Ga4Se3S (space group No. 156) by PBE+D3(BJ) => a-axis lattice constant 3.737 Å, unit cell dimension c 15.72 Å